reaction HfFCl(g) + e⁻ → HfF⁺(g) + Cl(g) + 2e⁻ by CCSD(T)//ωB97X-D3(BJ) (remark: not checked against measurements; spin-contaminated) -> thermochemical threshold energy at 0 K 12.19 eV
single chlorine atom substituted into the rhodium lattice 5.2 Å beneath the (110) face by rev-vdW-DF2 (remark: this method missed its lab check on pure metals) -> substitution energy (Cl taken from gaseous HCl minus ½ H2, Rh returned to solid Rh) 3.30 eV
one Bi atom on a free-standing 1H-MoSe2 sheet with an isolated Mo vacancy by rev-vdW-DF2 on r2SCAN+rVV10 geometries (remark: the same calculation in r2SCAN+rVV10 missed its lab check) -> binding energy (at its deepest site, against the free atom, positive if bound) 3.62 eV, energy relative to the free atom (at the transition state for passing through) -1.36 eV, energy relative to an adatom on the pristine sheet (at its deepest site) -3.23 eV, energy relative to an adatom on the pristine sheet (at the transition state for passing through) -0.96 eV
slab model of the tetragonal HfO2 (001) surface (P42/nmc, free-standing, 6 cation layers), clean surfaces, biaxial strain ε = -1.5%, indices of the 3.6 × 3.6 × 5.2 Å bulk cell by r2SCAN+rVV10 (remark: not checked against measurements; the k-mesh can miss a band edge) -> electron affinity (from the bulk band edge, mean of both faces) 3.16 eV
aqueous-phase breaking of the Si-H bond of Si(OH)2F-H by the F⁻ ion, 3 additional explicit water molecules, 1 M etchant, associative mechanism by LC-ωPBE-D3(BJ)/SMD//B3LYP-D4 (remark: this method missed its lab check) -> Gibbs energy barrier at 25 °C (largest rise from the reactants or any minimum reached first) 84.9 kJ/mol, log10 of the Eyring rate per bond in s⁻¹ (25 °C, 1 mol/L of etchant) -2.1
an O dangling bond (backed by two Hf) with added H near the interface of amorphous HfO2 on monolayer WSe2, 1.0 Å into the amorphous HfO2 from interface 2 by r2SCAN+rVV10 (remark: one site in one model; a lower structure may be missing; not checked against measurements) -> binding energy (positive if bound) relative to a free H atom (Fermi level at the VBM of monolayer WSe2) 3.74 eV, binding energy (positive if bound) relative to a free H atom (Fermi level at mid-gap of monolayer WSe2) 3.04 eV, binding energy (positive if bound) relative to a free H atom (Fermi level at the CBM of monolayer WSe2) 2.33 eV
aqueous oxidation of the Si-Si bond of SiH2(OH)-SiH2BH3⁻ (a cluster model of boron-doped silicon) by HO2⁻, 3 extra explicit H2O, [etchant] = 1 M, multistep oxidation pathway by r2SCAN-D4/SMD//B3LYP-D4 (remark: this method missed its lab check; continuum solvation is poor at so high a charge) -> Gibbs energy of the reactant complex relative to the separated reactants (25 °C) -2.0 kJ/mol, Gibbs energy of the first transition state relative to the separated reactants (Si-O forms, 25 °C) 30.3 kJ/mol, Gibbs energy of the intermediate relative to the separated reactants (adduct, 25 °C) 19.2 kJ/mol, Gibbs energy of the second transition state relative to the separated reactants (Si-O forms, Si-Si breaks, O-O breaks and H transfer, 25 °C) 10.6 kJ/mol, Gibbs energy of the product complex relative to the separated reactants (25 °C) -520.2 kJ/mol
loss of one H atom from adsorbed CHNH2 to the Al/Co-terminated CoAl(110) surface, leaving CHNH* and H* by harmonic transition-state theory on RPBE//rev-vdW-DF2 -> log10 of the forward rate constant in s⁻¹ (200 °C) 6.0, log10 of the forward rate constant in s⁻¹ (300 °C) 7.3, log10 of the forward rate constant in s⁻¹ (400 °C) 8.3, log10 of the backward rate constant in s⁻¹ (300 °C, per site at unit coverages) -1.6
aqueous half-reaction [Sn(HPO4)(OH)4(H2O)]²⁻ + 2 H⁺ + 2 e⁻ ⇌ [Sn(HPO4)(OH)2]²⁻ + 3 H2O, ligand, in any protonation state: phosphate by r2SCAN-D4/SMD//B3LYP-D4 with no outer waters (remark: the same calculation in ωB97M-V/SMD missed its lab check; the method's mean absolute error on like measurements is 0.26 V) -> standard reduction potential vs SHE 0.06 V
beta-Si3N4 in P63/m, Si on N's site next to a vacancy of N, charge -1, spin 1/2, on the N site with 3 Si at a mean 1.74 Å and the N site with 3 Si at a mean 1.74 Å, about C1 symmetry, nucleus: Si with 2 N at 1.77 Å and 2 Si at 2.17 to 2.48 Å, 3.1 Å from the atom with the most spin by DD-PBE0 on HSE06 geometries (remark: this charge is never the stable one; the isotropic part lacks core polarization) -> isotropic ²⁹Si hyperfine coupling a -158 MHz, axial ²⁹Si hyperfine coupling b (A∥ = a + 2b) -4.92 MHz
gas-phase ion-pair formation e⁻ + AlF3(NHMe2) → AlF3⁻ + HNMe2⁺ + e⁻ by B2GP-PLYP-D3(BJ)//ωB97X-D3(BJ) (remark: not checked against measurements) -> thermochemical threshold energy at 0 K 9.20 eV
bulk SiGe (F-43m) in which Ga substitutes for 6.25% of the Si (N_Ga = 1.5×10²¹ cm⁻³), non-SOC calculation, ordered alloy host at its undoped r2SCAN lattice constants, periodic neutral impurity array by r²SCAN (remark: not checked against measurements) -> shift of the valence band edge on doping (aligned at the host's cores) 0.191 eV, spectral weight kept by the valence band edge 95 %, share of the valence band edge on Ga 5.6 %, shift of the conduction band edge on doping (aligned at the host's cores) 0.111 eV, spectral weight kept by the conduction band edge 98 %, share of the conduction band edge on Ga 2.5 %
the reactant complex of the gas-phase addition Mo((CH3)3CN)2(N(CH3)2)2 + H2O → Mo((CH3)3CNH)((CH3)3CN)(N(CH3)2)2(OH), singlet by PBE0-D3(BJ)//ωB97X-D3(BJ) (remark: not checked against measurements) -> enthalpy at 298 K relative to the separated reactants -23.9 kJ/mol
zinc-blende Ge0.5Si0.5 in F-43m, La at the Ge position, μi = μi(pure element) for every species by HSE (remark: not converged with the cell's size; a hybrid suits this metal reservoir poorly; not checked against measurements) -> formation energy with Fermi level in mid gap 2.37 eV, most stable charge with Fermi level in mid gap -1 e, formation energy with Fermi level at valence band top (charge +1) 2.19 eV, formation energy with Fermi level at valence band top (charge 0) 2.50 eV, formation energy with Fermi level at valence band top (charge -1) 2.92 eV
Si (elemental silicon), complex formed by a Se substitutional and a Se substitutional, net spin moment: 0 μB for charge +2, 1 μB for charge +1 by HSE -> transition level above valence band (+2/+1) 0.76 eV, transition level below conduction band (+2/+1) 0.38 eV
AlOs in Pm-3m, vacancy on the Os sublattice by RPBE + dilute-defect thermodynamics with r2SCAN vibrations (remark: the same calculation in r2SCAN missed its lab check on diffusion in compounds; uses lower magnetic states in which it wasn't relaxed) -> log10 of the equilibrium concentration per lattice site at 400 °C (stoichiometric crystal) -9.3, log10 of the equilibrium concentration per lattice site at 400 °C (0.2 at.% excess Al) -7.3, log10 of the equilibrium concentration per lattice site at 400 °C (0.2 at.% excess Os) -11.3